According to r²SCAN+U, HoYCr2O8 (holmium yttrium chromium oxide) (F222, no. 22) (remark: 4f levels left out) has a computed minimum vertical gap between the valence and conduction bands of 0.62 eV.
At the HSE06 level, Al1 Li1 O8 Se2 (C2/m, no. 12) shows a computed minimum vertical gap between the valence and conduction bands of 5.32 eV and a computed band gap with SOC of 5.21 eV.
At the HSE06 level, KTl2BiCl6 (potassium thallium bismuth chloride) (R3, no. 146) shows a computed minimum vertical gap between the valence and conduction bands of 4.48 eV, a computed band gap with SOC of 3.71 eV and a computed minimum direct band gap with spin-orbit coupling of 3.72 eV.
At the HSE06 level, Rb3HSe2O8 (C2/c) shows a computed minimum vertical gap between the valence and conduction bands of 5.96 eV and a computed band gap with SOC of 5.96 eV.